First-principles data

* Al2PAs (space group R3m): DFT (PBEsol) lowest optical phonon frequency at Γ (imaginary shown as negative) 85.19 1/cm, average ε$_{∞}$ 8.897, orientationally averaged refractive index in the long-wavelength limit 2.983, extraordinary minus ordinary refractive index 0.001
* defect chalcopyrite Ga$_{2}$S$_{4}$Zn, +0.5% uniaxial strain parallel to [100]: HSE06@PBE calculated band gap E$_{g}$ 3.45 eV